Simulation summary

Mg$_{3}$PdAg in Cmcm was studied in r²SCAN, where its bulk elastic modulus equals 67 GPa.
Ti4O7 in P1 was studied in r2SCAN+U, where its m$_{e}$* at 9° from b equals 4.7 m_0, its effective electron mass at 23° to the a* axis equals 15 m_0 and its electron effective mass at 15° from c* equals 26 m_0.
Within r²SCAN, Y$_{2}$NiIr$_{3}$Ga$_{4}$ in P-4m2 is found to have an electric field gradient V$_{zz}$ at Y of 4.27 ×10²¹ V/m², an yttrium electric field gradient (EFG) asymmetry parameter of 0.32, an electric field gradient V$_{zz}$ at Ni of 0.75 ×10²¹ V/m², a nickel electric field gradient (EFG) asymmetry parameter of 0.00, a magnitude of the Ni quadrupole coupling constant of 2.96 MHz and a Ni NQR frequency ν$_{NQR}$ (highest line) of 1.48 MHz.
Ti2O in Cmcm was studied in r²SCAN, where its second-order elastic constant C$_{44}$ equals 97.4 GPa, its second-order elastic constant C$_{55}$ equals 75.9 GPa and its second-order elastic constant C$_{66}$ equals 96.9 GPa.
Within r2SCAN+rVV10, silver mercury uranium sulfide (Ag2Hg2US6) in C2/m is found to have a VB1–VB2 splitting of 0.67 eV.
Within HSE06, KAgTcBr$_{6}$ in P-31c is found to have a calculated band gap of 2.21 eV.
Ni$_{2}$Cu in P-3m1 was studied in r²SCAN, where its site-projected magnetic moment of Ni equals 0.70 μ_B.
Within r2SCAN+rVV10, Rb$_{2}$SnS$_{3}$ in C2/m is found to have an electric field gradient V$_{zz}$ at Sn of -14.2 ×10²¹ V/m² and a tin electric field gradient (EFG) asymmetry parameter of 0.88.
YbPdH3 in Pm-3m was studied in r²SCAN, where its average atomic basin volume of ytterbium from Bader analysis equals 15.7 Å3, its average atomic basin volume of palladium from Bader analysis equals 18.2 Å3 and its average atomic basin volume of hydrogen from Bader analysis equals 5.5 Å3.
Na$_{4}$NpO$_{4}$ in C2/m was studied in r²SCAN, where its distance to the convex hull equals 41 meV atom⁻¹, its E$_{coh}$ equals 4.44 eV atom⁻¹, its density equals 4.74 g/cm³ and its E$_{form}$ (SOC) equals -2.219 eV atom⁻¹.
Within r²SCAN, B2 PrZn is found to have a plasma frequency of 4.43 eV, a √⟨v_F²⟩ of 4.26 ×10⁵ m/s and a ρ·λ of 12.8 ×10⁻¹⁶ Ω m².
Sr$_{2}$MnNbO$_{6}$ in I4/mmm was studied in r2SCAN+U, where its E$_{f}$ equals -3.01 eV atom⁻¹.
PtAu$_{14}$Sn in Amm2 was studied in r²SCAN, where its electronic density of states at the Fermi level N(E$_{F}$) equals 0.35 per eV per atom.
Within r2SCAN+rVV10, C$_{16}$H$_{11}$CdIN$_{2}$O in P-1 is found to have a second-order elastic constant C$_{24}$ of -0.9 GPa, a second-order elastic constant C$_{25}$ of -2.4 GPa, a second-order elastic constant C$_{26}$ of 1.2 GPa, a second-order elastic constant C$_{34}$ of -7.4 GPa, a second-order elastic constant C$_{35}$ of 2.0 GPa and a second-order elastic constant C$_{36}$ of -0.6 GPa.
CdThMo3O12 in P63/m was studied in r²SCAN, where its electric field gradient V$_{zz}$ at Mo equals -2.88 ×10²¹ V/m², its molybdenum electric field gradient (EFG) asymmetry parameter equals 0.11, its magnitude of the Mo quadrupole coupling constant equals 1.53 MHz and its Mo NQR frequency ν$_{NQR}$ (highest line) equals 0.459 MHz.
La$_{3}$Al$_{3}$Ge$_{2}$ in Cmcm was studied in r²SCAN, where its bulk elastic modulus equals 67 GPa.
Mg2Al2Se5 in P-3m1 was studied in r2SCAN+rVV10, where its electron effective mass m$_{n}$* (density of states) equals 0.23 m_0, its effective conduction band density of states (300 K) equals 2.7e+18 cm⁻³, its energy separation between the two lowest conduction bands equals 0.30 eV, its m$_{h}$* equals 1.8 m_0, its m*$_{DOS}$,h equals 4.2 m_0 and its valence band effective density of states N$_{v}$ at room temperature equals 2.2e+20 cm⁻³.
Ti$_{2}$Ni$_{2}$Pt in P4/mbm was studied in r²SCAN, where its volume equals 13.4 Å³ per atom.
TiPtAl in P-62c was studied in r²SCAN, where its wavelength at the reflectance minimum equals 530 nm and its R$_{min}$ at the reflectivity dip equals 54 %.
Cs$_{3}$Cd$_{2}$GeBr$_{9}$ in P-3m1 was studied in r2SCAN+rVV10, where its distance to the convex hull equals 16 meV atom⁻¹, its E$_{coh}$ equals 2.89 eV atom⁻¹ and its density equals 4.72 g/cm³.
Within r2SCAN+rVV10, AmO$_{2}$(H$_{2}$AsO$_{4}$)$_{2}$·H$_{2}$O in C2/c is found to have an average atomic basin volume of americium from Bader analysis of 13.8 Å3, an average atomic basin volume of hydrogen from Bader analysis of 1.6 Å3, an average atomic basin volume of arsenic from Bader analysis of 7.6 Å3 and an average atomic basin volume of oxygen from Bader analysis of 15.2 Å3.
Cr$_{7}$Se$_{8}$ in C2/m was studied in r²SCAN, where its second-order elastic constant C$_{46}$ equals -2.7 GPa.
Within r²SCAN, Mg4Ag15Al in P4/mmm is found to have a ρλ along the worst axis of 10.6 ×10⁻¹⁶ Ω m².
Within HSE06, K2CaI2Br2 in Immm is found to have a calculated minimum direct band gap of 4.09 eV, a calculated E$_{gap}$ with SO coupling of 3.92 eV and a calculated smallest same-k valence-to-conduction gap with SOC of 3.92 eV.